Calculated properties

Calculations on the gas-phase dissociative electron attachment e⁻ + AlMe2(NCO) → AlMe2⁻ + NCO with ωB97M-V//ωB97X-D3(BJ) (remark: not checked against measurements) yield an Eth (thermochemical, 0 K) of 4.60 eV.

Calculations on Cu2YSi2 in I4/mmm (averaged over orientations, single crystal with fully diffuse surfaces) with r2SCAN+SOC + a Boltzmann size-effect model (remark: not checked against measurements; its bulk resistivity comes from a calculation that missed its lab check) yield a film resistivity ρ at t = 5 nm, T = 295 K of 24.4 μΩ·cm, a film resistivity ρ at t = 10 nm, T = 295 K of 17.5 μΩ·cm, a film resistivity ρ at t = 20 nm, T = 295 K of 13.7 μΩ·cm and a film resistivity ρ at t = 50 nm, T = 295 K of 11.3 μΩ·cm.

Calculations on an aluminum vacancy point defect sitting on the 180° wall between polar domains, wall plane (10-10), in AlN with the wurtzite (B4) structure (the zigzag inversion boundary IDB*, charge -3, one defect per 93 Å² of wall, wall moving held flat) with HSE06 on r2SCAN+rVV10 geometries (remark: not checked against measurements) yield a ΔE‡ for motion of the undefected domain wall, same area of wall of 3.071 eV.

Calculations on the reaction [CHO2]* + Hf(NMe2)4 → NMe2* + [CHO2]Hf(NMe2)3* (Hf(NMe2)4 = tetrakis(dimethylamido)hafnium) at a full inhibitor layer of HCOOH (bound by HCOOH → CHO2* + ½ H2; 7.6 per nm²), less one molecule per cell, on clean (0001) facet of Ru (1.57 nm² cell) with r2SCAN+rVV10 (remark: not checked against measurements) yield a ΔE, separated reactants → adsorbed products of -1.00 eV.

Calculations on an In atom (bonded to 4 O; 3.74 Å from the defect) at an O vacancy holding one H (charge -1; as H on metal; the missing O was bonded to 1 Ga and 3 Zn; nearest metals Ga at 1.7 Å, Zn at 1.8 Å, Zn at 2.1 Å, Ga at 3.7 Å and In at 3.7 Å) in reduced-density amorphous InGaZnO4 (ρ = 4.75 g cm⁻³) with DFT (r2SCAN) (remark: such values missed their lab check, which had only other elements; a learned potential made the glass; it may ionize in a larger cell; metals trap two of the electrons, and in HSE06 such forms are almost never as stable as charge +1) yield a QCC C_Q for In-115 of -179 MHz and a quadrupolar asymmetry parameter ηQ of 0.47.

Calculations on the second intermediate in the aqueous cleavage of the Zr-O bond of Zr(OH)3-OSi(OH)3 (a cluster model of a silicate of Zr) by HF2⁻ (3 further explicit waters, etchant at 1 mol/L, a path on which the metal first binds the new group; at this point: with the bond whole and a new group other than water on the metal) with B3LYP-D4/C-PCM yield an interatomic distance r(Zr-O) for the bond to the departing group of 2.044 Å.

Calculations on cleavage of hydrogen from surface-bound H2O, with OH and H both staying adsorbed, on TaSi2(10-12) terminated by silicon with harmonic transition-state theory on RPBE//rev-vdW-DF2 (remark: the surface itself rearranges) yield a log10 kf(200 °C) in s⁻¹ of 6.3, a log10 kf(300 °C) in s⁻¹ of 7.2, a log10 kf(400 °C) in s⁻¹ of 7.9, a log10(k_rev/s⁻¹) at 300 °C, per site at unit coverages of 0.4 and a log10 of the reaction probability per incident gas molecule at 300 °C of -7.9.

Calculations on an O vacancy with extra H and F, near the a-Al2O3/a-InGaZn4O7 interface (0.2 Å into the amorphous Al2O3 from interface 1) with TASK (remark: one site in one model; the same calculation in HSE06 missed its lab check) yield a (+2/0) charge transition level above the VBM of amorphous InGaZn4O7 of 1.94 eV.

Calculations on the gas-phase dissociative ionization e⁻ + InMe(OEt) → InMe + OEt⁺ (rearranged) + 2 e⁻ with ωB97M-V//ωB97X-D3(BJ) (remark: not checked against measurements) yield an Eth (thermochemical, 0 K) of 8.05 eV.

With HSE06 on r2SCAN geometries, we obtain for an O atom (bonded to 3 In and 1 Ga; to 2 In and 1 Ga without the defect; 3.71 Å from the defect) at an O vacancy (charge +2; the missing O was bonded to 1 In, 1 Ga and 2 Zn; nearest metals Zn at 1.9 Å, In at 2.4 Å, Zn at 2.8 Å, Ga at 2.8 Å and Ga at 3.6 Å) in amorphous indium gallium zinc oxide with an atomic ratio of In:Ga:Zn = 2:1:1 (remark: such values missed their lab check; a learned potential made the glass; includes a lasting rearrangement of the glass) a ¹⁷O quadrupolar coupling constant C_Q of -4.27 MHz.

With RPBE + defect scattering theory, we obtain for the point defect N_i in niobium disilicide in P6_222 (remark: not checked against measurements) a direction-averaged residual resistivity per atomic percent in the dilute limit of 49.2 μΩ cm per at.%.

Calculations on the gas-phase reaction ZnCl(NMe2) → ZnHCl + MeN=CH2 with transition-state theory on CCSD(T)//PBE0-D3(BJ) (remark: not checked against measurements) yield a common logarithm of the unimolecular rate coefficient in the high-pressure limit (s⁻¹), 200 °C of -6.4, a common logarithm of the unimolecular rate coefficient in the high-pressure limit (s⁻¹), 300 °C of -2.9 and a common logarithm of the unimolecular rate coefficient in the high-pressure limit (s⁻¹), 400 °C of -0.4.

Calculations on a (001) rs-SrO/rs-BaO SL (1 and 1 cation planes in turn, stress-free, space group P4mm, pseudocubic axes a ≤ b, single domain at 0 K and fixed strain) with DFT-PBEsol (remark: not checked against measurements; functionals disagree on whether it's polar; the cell is polar, so this may be a frozen ferroelectric's response) yield an out-of-plane εr between E = ±1 MV/cm of 24.6, a polarization induced by 1 MV/cm (normal to the layers, in the stiffer sense) of 1.90 μC/cm², an energy density stored at 1 MV/cm (normal to the layers, in the stiffer sense) of 0.92 J/cm³, a polarization induced by 1 MV/cm (normal to the layers, in the softer sense) of 2.29 μC/cm² and an energy density stored at 1 MV/cm (normal to the layers, in the softer sense) of 1.19 J/cm³.

Calculations on a nearest-neighbor H_i–N_O pair in monoclinic hafnium oxide in P2_1/c (charge 0, on the O site with 3 Hf at 2.04 to 2.14 Å, atom: Hf with 6 O at 2.07 to 2.21 Å, 1 N at 2.11 Å and 1 H at 2.37 Å, 2.1 Å from the defect) with HSE06 ΔSCF on r2SCAN geometries (remark: such values missed their lab check, which had only other elements; the frozen core may make Hf's shifts 10 to 20% too large) yield a Hf 4f core-level shift relative to the perfect crystal of -0.21 eV.

With r2SCAN+rVV10, we obtain for HfCl4 on clean Si0.5Ge0.5(100)-p(2×2) with buckled dimers (coverage 0.82 per nm², intact) (remark: this method missed its lab check; one random arrangement of the alloy) an electronic adsorption energy ΔE_ads, exothermic negative of -1.48 eV.

With harmonic transition-state theory on r2SCAN+rVV10//rev-vdW-DF2, we obtain for SiCl2CH3* → SiClCH3* + Cl* on W(110) (remark: the same calculation in rev-vdW-DF2 missed its lab check on barriers; further bonds break past the saddle) a log10 kf(200 °C) in s⁻¹ of 12.2, a log10 kf(300 °C) in s⁻¹ of 12.3, a log10 kf(400 °C) in s⁻¹ of 12.4 and a log10(k_rev/s⁻¹) at 300 °C, per site at unit coverages of 7.2.

With r2SCAN+rVV10, we obtain for the reaction Si2H6(g) → Si2H5* + H* (dissociative adsorption) at the two atoms of one dimer (bare Si and bare Si) on clean Si(001)-2×1 with one Sb atom just underneath the site (2.36 nm² cell) (remark: not checked against measurements) a reaction energy with the separated reactants as the zero of energy, to the product of -2.37 eV and an energy change from the separated reactants to the product, at the best site located of -2.65 eV.

Calculations on an O atom (bonded to 2 Ga and 1 Zn; 3.72 Å from the defect) (the lower in coupling of 2 such) at interstitial H (charge +1; as a hydroxyl; nearest metals Zn at 2.4 Å, Zn at 2.6 Å, Zn at 2.9 Å, In at 2.9 Å and In at 3.4 Å) in amorphous indium gallium zinc oxide with an atomic ratio of In:Ga:Zn = 1:1:2 with HSE06 on r2SCAN geometries (remark: such values missed their lab check; a learned potential made the glass) yield a ¹⁷O quadrupolar coupling constant C_Q of 4.15 MHz.

With DFT (LDA), we obtain for the 8-formula-unit SrTiO3 perovskite supercell with 3 Y substituted for Sr and 3 Al for Ti (one quasi-random cell, stress-free) (remark: not checked against measurements) an energy of formation from the perovskites, 0.625 SrTiO3 + 0.375 YAlO3 of 163.3 meV per formula unit.

With PBEsol on HSE06 geometries, we obtain for the point defect Ga_Ti in rutile titanium dioxide in P4_2/mnm (charge 0, spin 1/2, about C1 symmetry, nucleus: Ti with 6 O at 1.84 to 2.14 Å, 2.14 Å from the atom with the most spin) an isotropic HFCC of titanium-47 of 1.77 MHz, a ⁴⁷Ti anisotropic hyperfine coupling b (A∥ = a + 2b) of -0.16 MHz, an e²qQ/h of ⁴⁷Ti of -8.98 MHz and a Voronoi atomic spin population ρ of -0.019 electrons.

Calculations on the point defect P_Ge in tetragonal germanium dioxide (charge +1, no free-carrier scattering, 1e20 defects/cm³, averaged over directions) with PBEsol (partly with r2SCAN force constants) + T-matrix and Boltzmann transport (remark: the same calculation in r2SCAN missed its lab check on dopants that give free carriers) yield a lattice thermal conductivity at 300 K with defect scattering from the mass difference only of 42.5 W/(m·K).

With r2SCAN+rVV10, we obtain for wurtzite-type AlN doped with magnesium on 8.33% of the cation sites and oxygen on 8.33% of the anion sites (stress-free, one quasi-random Al44Mg4N44O4 cell) (remark: this method missed its lab check) an electromechanical coupling factor kt² of 8.2 %.

With PBEsol on r2SCAN+rVV10 geometries, we obtain for a free-standing (-111) film of 6 cation layers cut from monoclinic (P21/c) HfO2 (bare, doped with 2 Al for Hf and 1 O vacancy per 44 Å² cell, dopants in the outermost cation layer) (remark: the same calculation in r2SCAN+rVV10 missed its lab check) a segregation energy relative to the film center (negative = favorable) of -0.608 eV per Al.

With r2SCAN + Boltzmann transport with a constant mean free path, we obtain for Co2LaB2 in I4/mmm (r2SCAN structure) (remark: not checked against measurements) a transverse orbital magnetoresistance Δρ/ρ at Bλ = 100 T nm (averaged over three axes) of 0.72 %, a transverse orbital magnetoresistance Δρ/ρ at Bλ = 1000 T nm (averaged over three axes) of 19 %, an orbital Δρ/ρ (B ∥ I, three-axis average, Bℓ = 100 T nm) of 0.35 % and an orbital Δρ/ρ (B ∥ I, three-axis average, Bℓ = 1000 T nm) of 9.9 %.